{"compound": "O_i in a-InGaZnO4 (quench rate 3 K/ps)", "system": "charge -1, with O bonded to Ga at 1.98 Å, In at 2.22 Å", "method": "DFT-r2SCAN", "remark": "a learned potential made the glass", "net Bader charge of that oxygen atom [e]": -0.97}